Calculated properties

- MgGa2Se2Te2 (C2), (100) in-plane biaxial strain of -1%: r2SCAN calculated minimum direct band gap 2.036 eV
- zinc-blende SiGe (F-43m), at a pressure of 3 GPa: GFN1-xTB (tight binding) calculated minimum direct band gap 1.843 eV
- Ga3VO7 (R3m), (11-20) in-plane biaxial strain of +2%: HSE06 calculated minimum direct band gap 4.968 eV
- InGa2B2P5 (R3m), at a pressure of 1.5 GPa: optB88-vdW calculated minimum direct band gap 0.364 eV
- Cs4H2ClBr (P2/m), at 6 GPa: r2SCAN calculated minimum direct band gap 3.225 eV
- Rb2AuH5 (I4mm): r2SCAN calculated minimum direct band gap 1.917 eV
- Zr2PtS3Se3 (P3m1): LDA (VWN) calculated minimum direct band gap 0.870 eV
- MgCdZn2S4 (R3m), uniaxially strained by -1.2% along [11-20]: PBEsol calculated minimum direct band gap 1.563 eV
- ZrSn2S2Se4 (C2/m), at a pressure of 0.5 GPa: HISS calculated minimum direct band gap 1.650 eV
- In4GaAs2P3 (R3m): HISS calculated minimum direct band gap 1.097 eV, m_h* (harmonic average over directions) 0.195 mₑ
- HfThF8 (I-4m2): CAM-B3LYP+SOC calculated minimum direct band gap 12.64 eV, shear modulus (VRH average) 24.81 GPa, Young's modulus (Voigt–Reuss–Hill average) 65.76 GPa, stiffness matrix element C11 199.0 GPa, stiffness matrix element C12 64.93 GPa, stiffness matrix element C13 42.74 GPa
- Li4AuI2Cl (P2/m): HISS calculated minimum direct band gap 2.514 eV
- SrWS4 (I4_1/a), using the CaWS4 cell parameters: HSE06 calculated minimum direct band gap 1.969 eV
- K2PtAs2 (Cmcm): B1WC calculated minimum direct band gap 1.376 eV
- MgCN2 (P63/mmc), +2.25% shear strain between [1-100] and [11-20]: LDA calculated minimum direct band gap 3.814 eV
- SrSn2N2 (R-3m), using the CaSn2N2 cell parameters: r²SCAN+D3(BJ) calculated minimum direct band gap 1.437 eV